Simulation summary

AuCd (P-6m2) by PW91 (remark: doubtful: it includes the strain energy of another functional's geometry) => ΔE relative to Pmma 58.06 meV per atom
Pb3SnSeTe3 (P4/mmm) by DFT (LDA) => bulk modulus K 51 GPa